{"formula": "amorphous In-Ga-O with In:Ga = 1:5", "case": "Ga atom (bonded to 5 O; 3.07 Å from the defect) at an O vacancy holding one H (charge -1; as H on metal; the missing O was bonded to 1 In and 2 Ga; nearest metals Ga at 1.7 Å, In at 1.9 Å, Ga at 2.1 Å, Ga at 3.1 Å and Ga at 3.6 Å)", "xc": "r2SCAN meta-GGA", "remark": "not checked against measurements; a learned potential made the glass; metals trap two of the electrons, and in HSE06 such forms are almost never as stable as charge +1; without the cell's charged background, about 0.2 eV higher per unit of positive charge; with the core hole its sign may differ", "initial-state Ga 1s binding-energy shift (relative to its element's mean in the defect-free film) [eV]": 0.27, "initial-state Ga 1s binding-energy shift (relative to the same atom without the defect) [eV]": 0.18}
{"formula": "amorphous Ga-Zn-O with Ga:Zn = 2:1", "case": "Ga atom (bonded to 5 O; to 4 O without the defect; 3.62 Å from the defect) at an O vacancy (charge +2; the missing O was bonded to 2 Ga and 1 Zn; nearest metals Ga at 1.9 Å, Ga at 2.0 Å, Zn at 2.0 Å, Zn at 3.2 Å and Ga at 3.3 Å)", "xc": "r2SCAN meta-GGA", "remark": "not checked against measurements; a learned potential made the glass; includes a lasting rearrangement of the glass; without the cell's charged background, about 0.2 eV higher per unit of positive charge; with the core hole its sign may differ", "initial-state Ga 1s binding-energy shift (relative to its element's mean in the defect-free film) [eV]": -0.08, "initial-state Ga 1s binding-energy shift (relative to the same atom without the defect) [eV]": 0.09}